Simulation summary

When the gas-phase dissociative electron attachment e⁻ + SiH2(NMe2)2 → SiH(NMe2)2 + H⁻ is calculated with ωB97M-V//ωB97X-D3(BJ) (remark: not checked against measurements), the thermodynamic energy threshold E_thr at 0 K is 3.19 eV.